MgHg4Te5 in Cm, Bi substituting for Te (site 5 of 5), 1 in 15 by MS1 (remark: doubtful: it includes the strain energy of another functional's geometry) => substitution energy 1.43 eV
Y$_3$RhSi$_3$ in P$\bar{1}$, neutral Si vacancy (next to 3 Rh, 1 Si and 5 Y), 28 atoms per supercell by r2SCAN+SOC => density of states within about 0.4 eV of the Fermi level 0.554 states/eV per atom
Sc2Ni6Si in P-3m1 by PET-OMat-S (machine-learned potential) (remark: without LO-TO splitting) => top optical phonon 456 cm⁻¹
LaCu$_4$Ga in F$\bar{4}$3m, Au at the Cu position, site fraction 1/16 by r2SCAN0+SOC => computed widest gap near the Fermi level 1.012 eV, computed gap between filled and empty levels 1.012 eV
(1 0 0) NiAlNO surface in P4/nmm, d$_{slab}$ = 7.1 Å by HSE06 => computed band gap 0.00 eV
(1 1 0) NaCl-type GaN surface, d$_{slab}$ = 4.5 Å by WC (remark: doubtful: it includes the strain energy of another functional's geometry) => surface energy 2.21 J/m²
NbNiCuAl in I$\bar{4}$m2 by r²SCAN => volume 13.5 Å³ per atom
MgCd2Se2Te in P3m1, neutral Te interstitial, 24-atom cell, from the pure elements by r2SCAN+rVV10 (remark: doubtful: it includes the strain energy of another functional's geometry) => defect formation energy 1.99 eV